triclinic Ti2Al4Ni7BaO18 (space group #2), temperature: 300; Boltzmann equation in r2SCAN+U (remark: without scattering by spins); average lattice thermal conductivity at 300 K (r2SCAN+U): 4.11 W m-1 K-1; lattice thermal conductivity along the least conductive direction at 300 K (BTE, r2SCAN+U): 3.71 W m-1 K-1; κ_lat anisotropy ratio (max/min) at 300 K from BTE calculations using r2SCAN with a Hubbard U correction: 1.21